Crystal, Space group, System, Functional, Remark, top zone-centre optical mode [cm⁻¹]
RbAgTe, P-6m2, -, vdW-DF3-opt2, without LO-TO splitting, 140
V2Co3Ni, Cmmm, at 5 GPa, GGA-PBEsol, without LO-TO splitting, 322
ZrV4W, F-43m, -, HSE, without LO-TO splitting, 316
Mg3Cu3S4Te2, P3m1, at p = 2 GPa, GGA-PBEsol, without LO-TO splitting, 418
VFeF6, R-3, "+2% biaxial strain parallel to (0001), zero out-of-plane strain", r²SCAN, without LO-TO splitting, 550
In3Ga2Al2P7, R3m, -, r²SCAN, without LO-TO splitting, 463
Cd2Pb2AsP2Sb, C2, -, PET-MAD-S 1.6 (machine-learned potential), without LO-TO splitting, 274
MoAu2Cu, P4/mmm, -, EAM (force field), without LO-TO splitting, 172